Calculated properties

1. clean Ir(111), surface Ir atom (bonded to 9 Ir, and to Br of the adsorbate; level with the adsorbate-free surface's top heavy atom; one of 3 alike) beside adsorbed atomic Br, surface concentration Γ = 0.98 nm⁻²: PBEsol ΔSCF on r²SCAN+rVV10 geometries iridium 4f7/2 electron binding energy below the Fermi level after calibration against a single experimental peak 60.47 eV, ΔEB(Ir 4f7/2) relative to the substrate line -0.34 eV